DFT results

Formula  Symmetry  System  Method  Remark  Result
cubic AlSb  -  gap: HSE06, wavelength: 775, thickness: 500  r2SCAN with independent particles and HSE06's gap, at 775 nm  -  refractive index n at 775 nm (below the direct band gap) 3.35; refractive-index anisotropy Δn at 775 nm (when below the direct energy gap) 0.000
NiMnF6  R-3  temperature: 300  HSE06  -  four-phonon scattering fraction for heat-carrying phonons at 300 K (BTE, HSE06) 15.1 %; thermal-conductivity-weighted median phonon mean free path at 300 K from HSE06 BTE calculations 22.3 nm
V₂O₃F  #63  -  HSE06  without scattering by spins  lattice thermal conductivity κa at 300 K (Boltzmann transport, HSE06 hybrid functional) 21.57 W/m·K; bb component of the lattice thermal conductivity tensor at 300 K (BTE with HSE06 force constants) 12.31 W/m·K; HSE06 lattice thermal conductivity κ_lat in the c direction at 300 K from the phonon Boltzmann equation 24.50 W/m·K; average isotopically pure lattice thermal conductivity at 300 K (BTE, HSE06) 19.47 W/m·K; largest principal value of the lattice thermal conductivity tensor at 300 K (HSE06, phonon BTE) 24.50 W/m·K
ZnGeF₆  #148  -  HSE06 with spin-orbit coupling where it matters, over all directions  -  average electron effective mass 0.54 mₑ
KWN2  P4/nmm  -  r2SCAN, for the best-conducting or the mean polarisation  -  ħω at interband Im ε = 1 (best-conducting or mean polarization) 1.75 eV; lowest plasmon energy (best-conducting or mean polarization) 1.23 eV
SnZrTe₃  #70  temperature: 600, bands: hse06, carriers: holes, doping: 19  strained cells' stresses (r2SCAN)  -  input longitudinal modulus for the AMSET calculation 48 GPa
Cu₂Sr₄O₇  #12  temperature: 300  HSE06  -  largest principal value of the lattice thermal conductivity tensor at 300 K (HSE06, phonon BTE) 2.43 W/m·K; average isotopically pure lattice thermal conductivity at 300 K (BTE, HSE06) 2.12 W/m·K; four-phonon scattering fraction for heat-carrying phonons at 300 K (BTE, HSE06) 7.1 %; thermal-conductivity-weighted median phonon mean free path at 300 K from HSE06 BTE calculations 19.0 nm; lattice thermal conductivity κa at 300 K (Boltzmann transport, HSE06 hybrid functional) 1.98 W/m·K; bb component of the lattice thermal conductivity tensor at 300 K (BTE with HSE06 force constants) 1.94 W/m·K
InGe2Se  P3m1  -  HSE06+D3  -  heat of formation -0.3 eV atom⁻¹
Pt₃Si₂  #11  (10-1)-oriented surface  r2SCAN  -  surface formation energy 1.2 J/m²
Ta₂O₃F₃  #15  -  r2SCAN  -  net spin moment 0.0 μB/atom
AlBe₂CuO₄  #164  -  r2SCAN+U  -  shear modulus 114 GPa; elastic modulus 289 GPa
RhAcLa₂O₇  #63  -  HSE06  -  theoretical VBM–CBM gap 1.0 eV
ordered MoTe₁.₅Se₀.₅  #6  -  r2SCAN+rVV10  -  bulk modulus B 40 GPa
V₂O₅  #129  -  r2SCAN  -  shear modulus 32 GPa; elastic modulus 81 GPa
K₆O  #139  -  r2SCAN  -  ρ_calc 1.10 g/cm^3; decomposition energy ΔEd (compound minus competing phases) 24 meV/atom; E_coh 1.62 eV atom⁻¹; density of states at the Fermi energy 0.53 per eV per atom
In2Ti2O7  Fd-3m  (211) surface  r2SCAN  perhaps lowered by a distortion  surface formation energy 1.1 J/m²
NiAlSi  P4/nmm  -  r2SCAN  -  variation of reflectance R with polarisation at 800 nm 1 points
GaNi₈Fe₇  #139  (110)-oriented surface  r2SCAN  -  surface formation energy 2.4 J/m²
Tl2CuZnScSe4  R3m  -  HSE06  -  theoretical VBM–CBM gap 0.7 eV
FeNdBa₂O₆  #225  -  r2SCAN+U  -  ρ_calc 6.51 g/cm^3; decomposition energy ΔEd (compound minus competing phases) 32 meV/atom
Ga₇GeAs₃S₄  #160  -  r2SCAN+rVV10  -  heat of formation -0.5 eV atom⁻¹
Rb3NaCuSiAs3  P-6  (0001) surface  r2SCAN+rVV10  -  surface formation energy 0.5 J/m²
Au₉PdMgSc₄  #79  -  r2SCAN  -  net spin moment 0.0 μB/atom
Al16Sb15Te  I-43m  -  r2SCAN  -  mean linear thermal expansion coefficient at 300 K within the full quasi-harmonic approximation (r2SCAN) 5.6 ppm/K; fraction of the positive contribution to thermal expansion canceled by modes with negative Grüneisen parameters at 300 K (r2SCAN) 23 %